DFT results

Crystal  System  Theory  Remark  Result
single Mo atom inserted into an amorphous SiCN:H network with 39 at.% H  charge 0, mean over cells  PBEsol on r2SCAN geometries  not checked against measurements; the glass is a bond-switching model; an electronic state is unsure; a saddle is unconfirmed; a lower path may be missing  migration barrier over 10 Å from the lowest-energy site 5.00 eV
lone Rh adatom on a suspended 1T-PtSe2 sheet, one layer thick, with a single Pt vacancy  where it lands from below  r2SCAN+rVV10  this method missed its lab check  z coordinate relative to the sheet's mid-plane 0.16 angstrom
amorphous InGaZnO4 (cooled at 270 K/ps)  Zn atom (bonded to 4 O; to 5 O without the defect; 1.73 Å from the defect) at an O vacancy holding one H (charge -1; as H on metal; the missing O was bonded to 2 In and 1 Ga; nearest metals Zn at 1.7 Å, In at 2.0 Å, In at 2.5 Å, Zn at 3.0 Å and Ga at 3.5 Å)  DFT (r2SCAN)  not checked against measurements; a learned potential made the glass; it may ionize in a larger cell; metals trap two of the electrons, and in HSE06 such forms are almost never as stable as charge +1; without the cell's charged background, about 0.2 eV higher per unit of positive charge; with the core hole its sign may differ  initial-state chemical shift of the Zn 1s binding energy from its mean in the defect-free film 0.43 eV; change in the atom's initial-state Zn 1s binding energy on introducing the defect 0.80 eV
RhI adsorbed on RhSi(011) (MnP type, b < a < c setting) with Si termination  -  optB88-vdW//rev-vdW-DF2  the same calculation in rev-vdW-DF2 missed its lab check  formation energy with Rh(s), HI(g) and H2(g) as reference states -1.40 eV